crystal & symmetry & case & functional & remark & result & measured \\
\hline
In1 Si1 Te3 & P$\bar{3}$1m, #162 & - & HSE06 hybrid DFT & - & calculated smallest valence-to-conduction band separation at the same k-point 1.19 eV & - \\
Al1 B2 Bi1 O6 & C2, #5 & - & G0W0 from r2SCAN (with r2SCAN's spin-orbit coupling added) & - & minimum vertical band gap from one-shot GW with spin-orbit coupling 6.66 eV; calculated E$_{g}$,dir − E$_{g}$ (G0W0+SOC) 0.31 eV & - \\
Hf4 N4 Ta1 & I4/m, #87 & - & DFT-LDA & - & calculated electronic band gap 0.00 eV & - \\
Ni4TiGeO8 & Cm & element: O & r2SCAN+U & - & surface oxygen vacancy formation energy 3.26 eV & - \\
AgMg2InTe4 & I-42m & - & HSE06 hybrid DFT & - & calculated smallest valence-to-conduction band separation at the same k-point 2.06 eV; bandgap calculated with spin–orbit coupling (SOC) 1.79 eV & - \\
Al6 Lu17 O36 V1 & P1, #1 & - & r2SCAN meta-GGA & - & bulk modulus 178 GPa & - \\
C3 Hf1 Ti2 & Immm, #71 & isolated Ag solute atom & r2SCAN meta-GGA & - & Ag solution enthalpy 4.07 eV; solution enthalpy ΔH$_{sol}$ of Ag at the solid solubility limit 4.07 eV; Ag impurity relaxation volume Ω$_{rel}$ 15.3 Å³ & - \\
Pd4GeSb & Pnma & - & r2SCAN meta-GGA & - & magnetic moment per atom 0.00 μB per atom & - \\
Ge2 Sb2 Se5 & P$\bar{3}$m1, #164 & - & r2SCAN+rVV10 & - & cell volume per atom 24.9 A^3/atom & - \\
Cu2 Ge2 Sr1(103) & I4/mmm, #139 & slab: large & the study of adsorption in BEEF-vdW (on RPBE's structures) & - & BEEF-vdW ensemble standard deviation of the H$_{2}$O adsorption energy 0.17 eV; BEEF-vdW ensemble standard deviation of the NH$_{3}$ adsorption energy 0.17 eV; BEEF-vdW ensemble standard deviation of E$_{ads}$(H$_{2}$O) − E$_{ads}$(NH$_{3}$) 0.01 eV & - \\
C3 Cr2 Nb2 & C2/m, #12 & - & r2SCAN+rVV10 & - & E$_{form}$ -0.40 eV/atom & - \\
YSb3Te6 & P21/m & - & r2SCAN+rVV10 & - & cell volume per atom 33.5 A^3/atom & - \\
Ca3 Mo1 O6(21$\bar{3}$4) & R$\bar{3}$, #148 & - & r2SCAN meta-GGA & - & ionization energy 4.56 eV & - \\
NaSr2Si3O8(OH) & P-1 & - & TASK & - & calculated difference between the minimum direct gap and the fundamental gap with the TASK functional 0.02 eV & - \\
Ba1 N2 Zr1 & P4/nmm, #129 & - & DD-r2SCANH with spin-orbit coupling & - & DD-r²SCANH E$_{g}$(min. direct) − E$_{g}$(fundamental) 0.00 eV & - \\
Ba1 O8 Sr2 V2 & R$\bar{3}$m, #166 & - & r2SCAN meta-GGA & - & density ρ 4.77 g/cc; energy relative to competing phases 0 meV per atom; E$_{coh}$ 6.03 eV/atom & - \\
Mo1 O6 Sc2 & P321, #150 & - & r2SCAN+U & - & cell volume per atom 11.6 A^3/atom & - \\
Fe1 Hf1 P1 & Pnma, #62 & - & r2SCAN+rVV10 & - & magnetic moment per atom 0.00 μB per atom & - \\
half-Heusler ThRhSb(210) & - & - & r2SCAN meta-GGA & may be polar & surface energy σ 1.26 J m-2 & - \\
ordered KTe$_{0.5}$S$_{1.5}$ & Pnma, #62 & - & HSE06 hybrid DFT & - & calculated smallest valence-to-conduction band separation at the same k-point 3.25 eV; bandgap calculated with spin–orbit coupling (SOC) 3.03 eV & - \\
CaMgS2 & R-3m & - & r2SCAN+rVV10 & - & magnetic moment per atom 0.00 μB per atom & - \\
In11 Mo12 O48 Ti1 & P1, #1 & - & r2SCAN+U & - & magnetic moment per atom 0.18 μB per atom & - \\
hexagonal GST & P$\bar{3}$m1, #164 & - & HSE06+D3 & - & calculated electronic band gap 0.26 eV & optical gap 0.5 eV (hexagonal) \\
Ag1 Al7 Ba2 & P$\bar{4}$m2, #115 & - & r2SCAN meta-GGA & - & density ρ 4.02 g/cc; energy relative to competing phases 20 meV per atom; E$_{coh}$ 3.48 eV/atom; DOS(E$_{F}$) 0.35 per eV per atom & - \\